When a free-standing rock-salt (Fm-3m) ZnO(110) slab with 10 cation layers (before adsorption) is calculated with r2SCAN+rVV10 (remark: the same calculation in HSE06 missed its lab check; the k-mesh can miss a band edge), the IE from the bulk valence band edge (two-face mean) is 5.61 eV.
We ran r2SCAN meta-GGA on an O atom (bonded to 3 In and 1 Zn; 2.99 Å from the defect) at an O vacancy (charge 0; the missing O was bonded to 3 In; nearest metals In at 1.7 Å, In at 1.8 Å, In at 2.8 Å, In at 3.3 Å and In at 3.7 Å) in In-Zn-O in the amorphous phase (In:Zn at. ratio 2:1) (remark: not checked against measurements; a learned potential made the glass; with the core hole its sign may differ) and found that its O 1s binding energy shift in the initial-state approximation, relative to the O mean in the pristine film is 0.04 eV and its O 1s BE shift (initial state only, same atom, defective minus pristine) is 0.08 eV.
We ran RPBE//rev-vdW-DF2 on the reaction CN* → C* + N* on Si-terminated TiSi(210) (axes b < c < a) (remark: not checked against measurements; the surface itself rearranges) and found that its reaction energy at infinite separation of the adsorbed species is 0.01 eV.
We ran scalar-relativistic r2SCAN on a two-atom system of uncharged O and Os in free space (most stable electronic state found within the spin-unrestricted approach) and found that its net unpaired electron count at an internuclear distance of 1.1 Å is 0.00, its net unpaired electron count at an internuclear distance of 1.2 Å is 0.00, its net unpaired electron count at an internuclear distance of 1.3 Å is 0.00, its net unpaired electron count at an internuclear distance of 1.4 Å is 0.00 and its net unpaired electron count at an internuclear distance of 1.5 Å is 0.00.
We ran ωB97M-V//ωB97X-D3(BJ) on gaseous Y(iPr-fmd)2 (name: bis(N,N'-diisopropylformamidinato)yttrium) (remark: not checked against measurements) and found that its ionisation energy (vertical) is 4.32 eV and its adiabatic ionisation potential (AIP) is 3.92 eV.
We ran r2SCAN-D4//ωB97X-D3(BJ) on the gas-phase dissociative electron attachment e⁻ + Zn(OSiH3) → Zn + SiH3O⁻ (remark: not checked against measurements) and found that its thermodynamic energy threshold E_thr at 0 K is -0.98 eV.
We ran RPBE on interstitial aluminum in Al2La (space group Fd-3m) (remark: the same calculation in r2SCAN missed its lab check on diffusion in compounds) and found that its diffusion barrier is 0.12 eV and its activation energy for diffusion (formation + migration), stoichiometric crystal at 300 °C is 2.96 eV.
When an H atom (neighbours In at 1.82 Å (which has 4 O), In at 1.87 Å (5 O), Zn at 2.20 Å (4 O); nearest O at 2.36 and 2.46 Å) at interstitial H (charge -1; as H on metal; nearest metals In at 1.8 Å, In at 1.9 Å, Zn at 2.2 Å, Zn at 2.9 Å and Zn at 3.2 Å) in a-InGaZnO (In:Ga:Zn = 1:1:2) is calculated with LAK on r2SCAN geometries (remark: such values missed their lab check, which had only other elements; a learned potential made the glass; usually not the lowest form at this charge; includes a lasting rearrangement of the glass), the ²H QCC (C_Q) is 0.072 MHz and the EFG asymmetry parameter η is 0.35.
We ran DFT (PBEsol) on wz-AlN:Mg,Hf with 8.33% Mg and 8.33% Hf as percentages of all cation sites (cell relaxed to zero stress, single Al40Mg4Hf4N48 SQS, lowest-energy polarization inversion path found with no imposed uniformity, 48 f.u.) (remark: not checked against measurements) and found that its ΔEsw (switching barrier) is 81.0 meV per formula unit.
When the reaction CHCCH* → CHC* + CH* on Si-terminated hexagonal MoSi2(10-11) is calculated with harmonic transition-state theory on optB88-vdW//rev-vdW-DF2 (remark: the same calculation in rev-vdW-DF2 missed its lab check on barriers), the log10 k_fwd (s⁻¹) at 200 °C is -5.8, the log10 k_fwd (s⁻¹) at 300 °C is -2.4, the log10 k_fwd (s⁻¹) at 400 °C is -0.1 and the log10(k_rev/s⁻¹) at 300 °C, per site at unit coverages is -0.6.
When surface decomposition of CHOH* to HCO* + H* on the Si termination of Mo3Si(110) is calculated with harmonic transition-state theory on optB88-vdW//rev-vdW-DF2 (remark: the same calculation in rev-vdW-DF2 missed its lab check on barriers), the log10 k_fwd (s⁻¹) at 200 °C is 7.8, the log10 k_fwd (s⁻¹) at 300 °C is 8.7, the log10 k_fwd (s⁻¹) at 400 °C is 9.4 and the log10(k_rev/s⁻¹) at 300 °C, per site at unit coverages is 7.3.
When a regular Hf atom (as a self-trapping site) near the interface of amorphous HfO2 on amorphous SiO2 (interface 1, depth 1.7 Å into a-HfO2, 6 oxygen neighbors) is calculated with HSE06 hybrid DFT (remark: one site in one model; this method missed its lab check), the isotropic HFCC (177Hf) of the atom with the largest spin population, charge state -1 is 105.1 MHz.
When the aqueous species In(NCS)(H2O)5²⁺ (octahedral, singlet, ligand bound by 1 N; ligand, in any protonation state: thiocyanate) is calculated with B3LYP-D4/C-PCM with no outer waters, the internuclear distance between the most positively charged H and the O bonded to it is 0.974 Å, the ZPE is 352.0 kJ/mol and the coordination number of indium is 6.
When a single W_Si defect 4.6 Å beneath the Si-terminated NiSi2(111) surface (W does not stay on-site when relaxed) is calculated with rev-vdW-DF2 (remark: this method missed its lab check on pure metals), the W_Si defect formation energy with chemical potentials from solid W and solid Si is 1.50 eV.
We ran rev-vdW-DF2 on *RhCl(CO)2 → *RhCl(CO) + *CO on Rh(111) (CO precoverage 7.9 nm⁻²) (lateral cell area: 1.01 nm²) (remark: this method missed its lab check on clean surfaces' barriers; an adsorbed state may be short-lived) and found that its ETS − EIS, with the adsorbed reactant as initial state is 0.34 eV.
When a free-standing (101) film of 6 cation layers cut from polar orthorhombic (Pca21) ZrO2 (polar axis c, with 3 H2O taken up on each face and 1 × (H⁺ taken off on the positive face and H⁺ added on the negative face) per 37 Å² cell) is calculated with one-shot HSE06 on r2SCAN+rVV10 orbitals and geometries (remark: this method missed its lab check; sensitive to the arrangement of H; the k-mesh can miss a band edge), the ionization energy from the bulk VBM at the positive polar surface is 7.46 eV and the ionisation energy from the bulk band edge (polarisation's negative face) is 6.21 eV.
We ran HSE06 on r2SCAN+rVV10 geometries on the 180° (100) domain wall of tetragonal BaTiO3 (at -3% biaxial strain perpendicular to the polar axis) (remark: not checked against measurements; may not be converged with the cell's length) and found that its barrier to domain-wall propagation by one step, whole wall moving together is 204.9 mJ/m².
When an aluminum–nitrogen divacancy in wurtzite aluminium nitride (space group P63mc) (charge -2, atom: N with 3 Al at 1.78 to 1.80 Å, 2.1 Å from the defect) is calculated with r2SCAN meta-GGA (remark: the vacancy's electrons may be shared out unevenly), the ground-state Bader charge of N is -2.32 e and the Δq_Bader(N) relative to the pristine bulk is 0.08 e.
We ran r2SCAN + T-matrix and Boltzmann transport on iron in an interstitial position in beta-gallium sesquioxide (isotropic average, defect density 1e20 cm-3, +1 charge state, 3 unpaired spins, electron-phonon scattering not included) (remark: this method missed its lab check on dopants that give free carriers; the defect's scattering is probably a little low; leaves out scattering by the defect's spin or reorientation; rough, as an atom is too loosely held to be harmonic) and found that its lattice thermal conductivity at 300 K with defect scattering from force-constant changes only (defect mass neglected) is 14.3 W m⁻¹ K⁻¹.
We ran r2SCAN meta-GGA on KRh2P2 (space group I4/mmm) (r2SCAN structure) and found that its ballistic-limit conductance per cross-sectional area, current crossing the (001) plane is 0.0712 ×10¹⁵ S/m², its ballistic-limit conductance per cross-sectional area, current crossing the (100) plane is 0.390 ×10¹⁵ S/m², its ballistic-limit conductance per cross-sectional area, current crossing the (110) plane is 0.384 ×10¹⁵ S/m², its ballistic-limit conductance per cross-sectional area, current crossing the (101) plane is 0.374 ×10¹⁵ S/m² and its ballistic-limit conductance per cross-sectional area, current crossing the (111) plane is 0.376 ×10¹⁵ S/m².
We ran LC-ωPBE-D3(BJ)/SMD//B3LYP-D4 on the aqueous cleavage of the Ge-Si bond of GeH2(SiH3)-SiH3 (a cluster model of SiGe) by OH⁻ with N(CH3)4⁺ (3 further explicit waters, etchant at 1 mol/L, its parts already together, direct path with no adduct) (remark: this method missed its lab check; the change with temperature is unreliable; ωB97M-V's barriers for Ge and SiGe are far above those from measured etch rates) and found that its per-bond log10 TST rate (rate in s⁻¹) for 1 M preassociated etchant at T = 80 °C is -6.8.
We ran HSE06 hybrid DFT on C on O's site in a stack of orthorhombic Hf0.5Zr0.5O2 between TiN(111) electrodes with 5.6 more O per nm² (1.4 Å from the electrode's outer plane at interface 1, at a site bonded to 2 Hf + 3 Ti, 6.3×10¹³ per cm²) (remark: one site in one model; run without spin) and found that its number of electrons transferred from the defect to the electrode (Bader) is -0.68 and its atoms-in-molecules (AIM) net charge on the carbon atom is -2.05 e.
When an N atom (in C2H6N; bonded to 2 C, and to Si of the surface) of reacted Sn(NMe2)4 (split into C4H12N2Sn (with no bond to the surface), C2H6N (on Si) and C3H9N (with CH3 from the slab, with no bond to the surface)) on α-cristobalite SiO2(101) with OSiMe3 and OH coverages of 2.4 and 2.4 nm⁻² (adsorbate coverage of 0.61 per nm²) is calculated with r2SCAN ΔSCF on r2SCAN+rVV10 geometries (remark: its lab check passed, but had no case like this; one of several forms of this termination; other products may be lower), the binding energy Eb of the nitrogen 1s level with respect to the vacuum level of the surface without adsorbates (calibrated to one measured line) is 402.79 eV.
When substitutional gold paired with oxygen in an interstitial position in diamond cubic elemental silicon (charge 0, spin 1/2, about Cs symmetry, nucleus: Si with 4 Si at 2.33 to 2.36 Å, 4.72 Å from the atom with the most spin, mean of 2 alike) is calculated with r2SCAN on HSE06 geometries, the Voronoi spin population of the atom is 0.017 electrons.